Simulation summary

Crystal; Symmetry; Theory; Minimum optical phonon frequency ω_min at the Γ point (imaginary modes negative) [cm^-1]
Ag₂Al₂Se₃Te; No. 5; PET-OMAD-S (machine-learned potential); 23.26